{"formula": "K5NaTe3", "sg": "P-62m", "xc": "PBEsol", "remark": "doubtful: it includes the strain energy of another functional's geometry", "formation enthalpy [eV/atom]": -0.82}
{"formula": "gamma′-tetranickel nitride", "xc": "SevenNet-0 (machine-learned potential)", "formation enthalpy [eV/atom]": 0.08}